Computed values

LDA gives WMo [Cmme] a near-Fermi-level density of states (DOS, window half-width ≈ 0.2 eV) of 0.557 states/eV per atom. LDA gives MgAg2In [Fm-3m] (on the lattice of MgAg2Cd) a near-Fermi-level density of states (DOS, window half-width ≈ 0.2 eV) of 0.192 states/eV per atom and a ⟨v_F⟩ of 14.57 10⁵ m/s. PBE gives the hafnium zirconium nitride Hf3Zr3N4 [C2/m] ([001] axis strained by +3%, remaining dimensions unchanged) a near-Fermi-level density of states (DOS, window half-width ≈ 0.2 eV) of 0.417 states/eV per atom, an E(ε) − E(0) of 13.85 meV per atom and a σ (uniaxial, tension positive) of 10.21 GPa. LDA (VWN) gives LaZnSbSe [P4/nmm] (remark: doubtful) a near-Fermi-level density of states (DOS, window half-width ≈ 0.2 eV) of 0.191 states/eV per atom. PBE gives the copper indium oxide CuInO2 [R3m] a near-Fermi-level density of states (DOS, window half-width ≈ 0.2 eV) of 0.405 states/eV per atom and a ⟨v_F⟩ of 1.853 10⁵ m/s. PBE+rVV10L predicts that PbSi4CGe4 [R3m] (at 4 GPa) has a near-Fermi-level density of states (DOS, window half-width ≈ 0.2 eV) of 0.243 states/eV per atom. r2SCAN gives WCo3PtNi3 [P-4m2] a near-Fermi-level density of states (DOS, window half-width ≈ 0.2 eV) of 0.782 states/eV per atom, a DOS spin polarization near E_F of -25.46 % and a maximum atom-resolved spin moment of 1.681 μ_B. r2SCAN predicts that the tantalum niobium tungsten carbide Ta2NbW2C5 [C2/m] (+1.5% [001] uniaxial strain) has a near-Fermi-level density of states (DOS, window half-width ≈ 0.2 eV) of 0.395 states/eV per atom, an E(ε) − E(0) of 3.141 meV per atom and a σ (uniaxial, tension positive) of 6.270 GPa.